DFT results

crystal & space group & system & method & d(In–P) of the most stretched bond at shear strain γ = 17.5% [Å] & d(In–P) of the most stretched bond at shear strain γ = 21% [Å] & d(In–P) of the most stretched bond at shear strain γ = 24.5% [Å] & d(In–P) of the most stretched bond at shear strain γ = 28% [Å] & d(In–P) of the most stretched bond at shear strain γ = 31.5% [Å] & d(In–P) of the most stretched bond at shear strain γ = 35% [Å] \\
\hline
indium phosphide (InP) & F-43m, #216 & periodically ordered alloy containing 1 S_P per 8 P lattice sites, neutral In$_{8}$P$_{7}$S supercell, space group F-43m, (111)[11-2] shear, all other stress components relaxed & DFT-r2SCAN & 2.574 & 2.579 & 2.584 & 2.591 & 2.598 & 2.607 \\